DD-PBE0 on HSE06 geometries predicts that the gold-hydrogen pair (Au<sub>Si</sub>–H<sub>i</sub>) in diamond cubic silicon in No. 227 (charge -1, spin 1/2, about C1 symmetry, nucleus: Si with 3 Si at 2.31 to 2.36 Å, 1 Au at 2.43 Å and 1 H at 2.55 Å, 3.91 Å from the atom with the most spin) (remark: the isotropic part lacks core polarization) has an isotropic ²⁹Si hyperfine coupling a of -61.9 MHz and an axial ²⁹Si hyperfine coupling b (A∥ = a + 2b) of -18.2 MHz.